Simulation summary

compound; symmetry; functional; electrons per atom (filled shells, Ti 3d); band centre from the Fermi level (filled shells, Ti 3d) [eV]; electrons per atom (filled shells, Ta 5d); band centre from the Fermi level (filled shells, Ta 5d) [eV]; electrons per atom (filled shells, Mn 3d); band centre from the Fermi level (filled shells, Mn 3d) [eV]
TiTa2Mn3; P4/mmm; DFT-r2SCAN; 2.9; -1.67; 4.1; -2.63; 6.0; -1.59